Computed values

Calculations on SbGaCl6 (R-3) with SevenNet-0 (machine-learned potential) yield a lowest optical phonon at the zone centre (negative if imaginary) of -70.57 cm⁻¹.
Calculations on KCaSbCl6 (P312) with PET-OMat-S (machine-learned potential) yield a lowest optical phonon at the zone centre (negative if imaginary) of 40.79 cm⁻¹.